Calculated properties

Q: What does r2SCAN with HSE06 band edges give for the point defect C_O in tetragonal HfO₂ (remark: further charges may be stable)?
A: The emission width at 300 K (hole capture at charge +3) is 0.84 eV.

Task: estimate the r2SCAN+U result for the (100) surface of V₂SiO₄ in Pnma (terminated by V over 2 O).
Answer: surface energy 1.18 J/m²

Task: estimate the PBE0 result for the Fᵢ–La_Ca pair in α-CaF₂ (remark: the host may rearrange around La_Ca–F_i(-1)).
Answer: binding energy (positive if they attract) (La_Ca(0) + F_i(-1) → La_Ca–F_i(-1)) 0.44 eV

Task: estimate the r2SCAN+rVV10 result for the (110) surface of La4SiAs2 in I-42d (ending in LaAs over 2 La).
Answer: work function 2.90 eV

Q: What does r2SCAN+rVV10 give for the (101̄0) surface of LiBaSb in P6₃/mmc (terminated by a half-occupied layer of Ba over LiSb)?
A: The surface energy is 0.74 J/m².

Q: What does DFT (r2SCAN) give for the Mg_Si–Hf_Si pair in beta-Si₃N₄?
A: The transition level above valence band (0/-1) is -0.05 eV and the transition level above valence band (-1/-2) is 1.03 eV.

Task: estimate the hybrid DFT (HSE06) result for the point defect La_In in LaInS₃ in Pnma (remark: further charges may be stable).
Answer: transition level above valence band (+2/0) 0.21 eV and transition level below conduction band (+2/0) 1.58 eV

Task: estimate the r2SCAN with HSE06 band edges result for interstitial Ga in Ga2AlN3 in Imm2.
Answer: emission width at 300 K (hole capture at charge +1) 0.61 eV

Q: What does hybrid DFT (HSE06) give for the (010) surface of Rb₃AsO₄ in Pnma (terminated by Rb over O, from the bulk band edges)?
A: The electron affinity is -0.13 eV.

Q: What does hybrid DFT (HSE06) give for the (111̄) surface of ZnSO₄·H₂O in C2/c (terminated by O over SOH, from the bulk band edges)?
A: The electron affinity is 3.22 eV.

Q: What does DFT (r2SCAN) give for the (110) surface of Ti₆CN₂ in P4₂/mnm (terminated by 3 Ti over Ti₆C₂N₄)?
A: The outer atoms move out from slab middle (Ti) is -0.13 Å.

Q: What does DFT (r2SCAN) give for the (100) surface of NiCr₂S₄ in C2/m (terminated by a half-occupied layer of Ni over S)?
A: The outer atoms move out from slab middle (Ni) is -0.70 Å.

Task: estimate the r2SCAN with HSE06 band edges result for Mo on Sc's site in CsScMo2O8 in P-3m1 (remark: further charges may be stable).
Answer: unpaired electrons (charge +3) 0.00, unpaired electrons (charge +2) 1, unpaired electrons (charge +1) 2 and unpaired electrons (charge 0) 3

Q: What does r2SCAN+U give for the (101̄) surface of Sr₂VO(AsO₄)₂ in Cc (terminated by O over O and O, from the bulk band edges)?
A: The electron affinity is 4.22 eV.

Q: What does hybrid DFT (HSE06) give for the Vac_As–O_As pair in zincblende GaAs (remark: the host may rearrange around O_As–v_As(0); O_As–v_As can rearrange into a lower defect; v_As can rearrange into a lower defect)?
A: The binding energy (positive if they attract) (O_As(+1) + v_As(-1) → O_As–v_As(0)) is 1.12 eV.

Task: estimate the r2SCAN with HSE06 band edges result for the point defect Sb_Sn in kesterite-type Cu₂ZnSnSe₄.
Answer: unpaired electrons (charge +1) 0.00 and unpaired electrons (charge 0) 1